Simulation summary

shorted capacitor of (0001)-oriented wurtzite-type GaN with (001)-oriented, IrO₂-terminated SrIrO₃ electrodes, film of 8 cation planes, electrodes of cubic perovskite SrIrO₃ strained to match it, single polarization domain by RPBE on r²SCAN+rVV10 geometries (remark: the same calculation in HSE06 missed its lab check; an electrode reconstructed; an interface reacted; sensitive to spin; in GaN, electron barriers came out too high and hole barriers too low) => electron barrier (interface that the polarization points away from) 1.03 eV, electron barrier (interface that the polarization points toward) 0.86 eV, hole barrier (interface that the polarization points away from) 0.99 eV, hole barrier (interface that the polarization points toward) 1.16 eV
shorted KNbO₃ FeCAP (P4mm phase, (001) orientation) with SrO-terminated SrNbO₃(001) on both sides, 17 cation planes thick, ending in NbO2, cubic perovskite SrNbO3 strained to fit the film, started as one domain, polarity named as it started by r²SCAN+rVV10 (remark: the same calculation in HSE06 missed its lab check; the film split into two opposed domains, so its polarization and field are only means; sensitive to the k-mesh; carriers spilled into the film in r2SCAN+rVV10, so barriers and fields reflect a pinned band edge, not the interface; rough, as the potential in the film isn't linear) => electron barrier (interface that the polarization points away from) -0.48 eV, electron barrier (interface that the polarization points toward) -0.38 eV, hole barrier (interface that the polarization points away from) 2.44 eV, hole barrier (interface that the polarization points toward) 2.34 eV
a shorted capacitor of polar (Pca21) Hf0.5Zr0.5O2 (001) between Ti-ended TiN(111) electrodes, 8 cation planes thick, ordered alloy, rock-salt TiN strained to fit the film, abrupt single-domain model, polarization counted from cubic fluorite, with Mo in place of the metal of the electrode's first plane at its top interface, polarized toward the top interface by PBEsol with a finer k-mesh on r²SCAN+rVV10 geometries (remark: the same calculation in HSE06 missed its lab check) => electron barrier (interface that the polarization points away from) 0.82 eV, electron barrier (interface that the polarization points toward) 1.71 eV, hole barrier (interface that the polarization points away from) 3.24 eV, hole barrier (interface that the polarization points toward) 2.35 eV
shorted ferroelectric capacitor with P4mm PbTiO₃(001) meeting the terminal Ni plane of NiAl(001) at both interfaces, 16 cation planes, TiO₂/PbO terminated (bottom/top), CsCl-type NiAl electrodes strained to the film, abrupt monodomain model, P pointing toward the top interface by LDA on r²SCAN+rVV10 geometries (remark: the same calculation in HSE06 missed its lab check; a band edge may be pinned at the Fermi level) => electron barrier (interface that the polarization points away from) 0.80 eV, electron barrier (interface that the polarization points toward) 0.25 eV, hole barrier (interface that the polarization points away from) 0.82 eV, hole barrier (interface that the polarization points toward) 1.37 eV
shorted capacitor of wurtzite AlN (0001) on Pt(111) and under Ti-ended TiN(111), 8 cation planes thick, fcc Pt and rock-salt TiN strained to fit the film, abrupt single-domain model, polarized away from the top interface by LDA on r²SCAN+rVV10 geometries (remark: the same calculation in HSE06 missed its lab check) => electron barrier (interface that the polarization points away from) 1.95 eV, electron barrier (interface that the polarization points toward) 3.07 eV, hole barrier (interface that the polarization points away from) 2.41 eV, hole barrier (interface that the polarization points toward) 1.29 eV
wurtzite Al₀.₆₇Sc₀.₃₃N(0001) thin-film capacitor with its top and bottom W(110) electrodes shorted together, 8 cation planes thick, ordered alloy with zigzag chains of the rarer cation, bcc W strained to fit the film, abrupt single-domain model, with 1/3 N removed for each outermost cation at its top interface, polarized toward the top interface by RPBE on r²SCAN+rVV10 geometries (remark: the same calculation in HSE06 missed its lab check) => electron barrier (interface that the polarization points away from) 0.85 eV, electron barrier (interface that the polarization points toward) 1.00 eV, hole barrier (interface that the polarization points away from) 2.14 eV, hole barrier (interface that the polarization points toward) 1.98 eV
shorted MFM stack of RhAl(110)/o-Hf₀.₅Zr₀.₅O₂(001) (Pca21)/RhAl(110), 8-cation-plane slab with ordered cations, RhAl in the CsCl structure epitaxially strained to the slab, atomically abrupt contacts, no domain walls, zero of polarization at cubic fluorite by LDA on r²SCAN+rVV10 geometries (remark: the same calculation in HSE06 missed its lab check) => electron barrier (interface that the polarization points toward) 1.86 eV
capacitor at V = 0 (film: wurtzite Al₀.₈₆B₀.₁₄N (0001), both electrodes: TaN (111) with Ta termination), 8-cation-layer film, minority cations ordered in zigzag chains, rocksalt TaN electrodes strained to the film lattice, monodomain by r²SCAN+rVV10 (remark: the same calculation in HSE06 missed its lab check; an interface reacted) => electron barrier (interface that the polarization points away from) 2.18 eV, electron barrier (interface that the polarization points toward) 2.27 eV, hole barrier (interface that the polarization points away from) 2.93 eV, hole barrier (interface that the polarization points toward) 2.84 eV
wurtzite Al₀.₆₇Sc₀.₃₃N(0001) thin-film capacitor with its top and bottom Ni(111) electrodes shorted together, 8-cation-layer monodomain film, zigzag-chain ordering of the minority cation, abrupt interfaces, face-centered cubic nickel strained to match by RPBE on r²SCAN+rVV10 geometries (remark: the same calculation in HSE06 missed its lab check) => electron barrier (interface that the polarization points away from) 1.38 eV, electron barrier (interface that the polarization points toward) 1.48 eV, hole barrier (interface that the polarization points away from) 1.58 eV, hole barrier (interface that the polarization points toward) 1.47 eV
a shorted capacitor of polar (Pca21) Hf0.5Zr0.5O2 (111) between Pt(111) electrodes, 6 cation planes thick, ordered alloy, fcc Pt strained to fit the film, abrupt single-domain model, polarization counted from cubic fluorite, with 1/2 O removed for each outermost cation at its top interface, polarized toward the top interface by PBEsol on r²SCAN+rVV10 geometries (remark: the same calculation in HSE06 missed its lab check; an electrode reconstructed) => electron barrier (interface that the polarization points away from) 2.10 eV, electron barrier (interface that the polarization points toward) 1.89 eV, hole barrier (interface that the polarization points away from) 1.92 eV, hole barrier (interface that the polarization points toward) 2.13 eV
short-circuited Co(0001)/Pca2_1-ZrO₂(111)/Co(0001) heterostructure, 6 cation layers thick, hcp Co strained to match the film, abrupt interfaces, single domain, polarization relative to cubic fluorite by RPBE on r²SCAN+rVV10 geometries (remark: the same calculation in HSE06 missed its lab check; an electrode reconstructed) => electron barrier (interface that the polarization points away from) 1.25 eV, electron barrier (interface that the polarization points toward) 1.29 eV, hole barrier (interface that the polarization points away from) 2.66 eV, hole barrier (interface that the polarization points toward) 2.62 eV
shorted PbZr₀.₅Ti₀.₅O₃-based FeCAP (P4mm phase, (001) orientation) with Au(001) electrodes, 17 cation planes thick, ending in PbO, ordered alloy, fcc Au strained to fit the film, abrupt single-domain model by TASK on r²SCAN+rVV10 geometries (remark: the same calculation in HSE06 missed its lab check) => electron barrier (interface that the polarization points away from) 2.58 eV, electron barrier (interface that the polarization points toward) 1.22 eV, hole barrier (interface that the polarization points away from) 0.84 eV, hole barrier (interface that the polarization points toward) 2.21 eV
metal-ferroelectric-metal stack of (111)-oriented Pca2_1 Hf₀.₅Zr₀.₅O₂ and Rh(111) electrodes at zero bias, 6 cation planes thick, ordered alloy, fcc Rh strained to fit the film, abrupt single-domain model, polarization counted from cubic fluorite, with 1 O removed for each outermost cation at its top interface, polarized toward the top interface by LDA on r²SCAN+rVV10 geometries (remark: the same calculation in HSE06 missed its lab check) => electron barrier (interface that the polarization points away from) 1.60 eV, electron barrier (interface that the polarization points toward) 1.12 eV, hole barrier (interface that the polarization points away from) 2.35 eV, hole barrier (interface that the polarization points toward) 2.83 eV
short-circuited Ru(0001)/Pca2_1-HfO₂(111)/Ru(0001) heterostructure, 6 cation planes thick, hcp Ru strained to fit the film, abrupt single-domain model, polarization counted from cubic fluorite, with 1/2 O removed and 1/2 F added for each outermost cation at its top interface, polarized away from the top interface by HSE06 band edges on the r²SCAN+rVV10 line-up (remark: this method missed its lab check) => electron barrier (interface that the polarization points away from) 2.29 eV, electron barrier (interface that the polarization points toward) 2.77 eV, hole barrier (interface that the polarization points away from) 3.83 eV, hole barrier (interface that the polarization points toward) 3.35 eV
shorted PbZr₀.₅Ti₀.₅O₃-based FeCAP (P4mm phase, (001) orientation) with Pd(001) electrodes, 16 cation planes thick, ending in (Zr,Ti)O2 below and PbO above, ordered alloy, fcc Pd strained to fit the film, single domain, polarized away from the top interface by PBEsol on r²SCAN+rVV10 geometries (remark: the same calculation in HSE06 missed its lab check; an interface reacted) => electron barrier (interface that the polarization points away from) 1.54 eV, electron barrier (interface that the polarization points toward) 0.38 eV, hole barrier (interface that the polarization points away from) 0.87 eV, hole barrier (interface that the polarization points toward) 2.02 eV
a shorted capacitor of polar (Pca21) Hf0.5Zr0.5O2 (001) between O-ended RuO2(100) electrodes, 10 cation planes thick, ordered alloy, rutile RuO2 strained to fit the film, abrupt single-domain model, polarization counted from cubic fluorite by spin-polarized r²SCAN+rVV10 on geometries relaxed without spin (remark: the same calculation in HSE06 missed its lab check; sensitive to spin) => electron barrier (interface that the polarization points away from) 3.59 eV, electron barrier (interface that the polarization points toward) 1.85 eV, hole barrier (interface that the polarization points away from) 0.99 eV, hole barrier (interface that the polarization points toward) 2.74 eV
shorted BaTiO₃-based FeCAP (P4mm phase, (001) orientation) with Pt(001) electrodes, 17-cation-plane film, BaO-ended, fcc Pt epitaxially strained to the film, abrupt interfaces, one polar domain, outermost cation layer at the top interface 100 % Pb, negative bound charge at the top interface by TASK on r²SCAN+rVV10 geometries (remark: the same calculation in HSE06 missed its lab check) => electron barrier (interface that the polarization points away from) 1.04 eV, electron barrier (interface that the polarization points toward) 1.37 eV, hole barrier (interface that the polarization points away from) 1.59 eV, hole barrier (interface that the polarization points toward) 1.26 eV
short-circuited Ni(111)/Pca2_1-Hf₀.₅Zr₀.₅O₂(001)/Ni(111) heterostructure, monodomain ordered-alloy ferroelectric 8 cation layers thick, fcc Ni constrained to its in-plane lattice, abrupt interfaces, polarization with respect to Fm-3m fluorite by r²SCAN+rVV10 (remark: the same calculation in HSE06 missed its lab check) => electron barrier (interface that the polarization points away from) 1.77 eV, electron barrier (interface that the polarization points toward) 2.47 eV, hole barrier (interface that the polarization points away from) 2.85 eV, hole barrier (interface that the polarization points toward) 2.15 eV
shorted PbZr₀.₅Ti₀.₅O₃-based FeCAP (P4mm phase, (001) orientation) with Ni(001) electrodes, 17 cation layers, terminated in PbO, ordered (not random) alloy, fcc Ni strained to fit the film, single domain by HSE06 band edges on the r²SCAN+rVV10 line-up (remark: this method missed its lab check; an interface reacted) => electron barrier (interface that the polarization points away from) 1.43 eV, electron barrier (interface that the polarization points toward) 1.35 eV, hole barrier (interface that the polarization points away from) 2.10 eV, hole barrier (interface that the polarization points toward) 2.17 eV
short-circuited TiN(111)/Pca2_1-ZrO₂(001)/TiN(111) heterostructure with each electrode terminated by its Ti plane, 8 cation planes thick, rock-salt TiN strained to fit the film, abrupt single-domain model, polarization counted from cubic fluorite, with 1/2 H added for each outermost cation at its top interface, polarized toward the top interface by PBEsol on r²SCAN+rVV10 geometries (remark: the same calculation in HSE06 missed its lab check) => electron barrier (interface that the polarization points away from) 0.78 eV, electron barrier (interface that the polarization points toward) 0.52 eV, hole barrier (interface that the polarization points away from) 3.08 eV, hole barrier (interface that the polarization points toward) 3.33 eV
shorted PbZr₀.₅Ti₀.₅O₃ FeCAP (P4mm phase, (001) orientation) with SrO-terminated SrVO₃(001) on both sides, 17-cation-plane film ending in (Zr,Ti)O₂, chemically ordered alloy, cubic perovskite SrVO₃ lattice-matched to the film, atomically abrupt single-domain model by RPBE on r²SCAN+rVV10 geometries (remark: the same calculation in HSE06 missed its lab check; sensitive to spin; carriers spilled into the film in r2SCAN+rVV10, so barriers and fields reflect a pinned band edge, not the interface) => electron barrier (interface that the polarization points away from) 1.41 eV, electron barrier (interface that the polarization points toward) -0.32 eV, hole barrier (interface that the polarization points away from) 1.12 eV, hole barrier (interface that the polarization points toward) 2.85 eV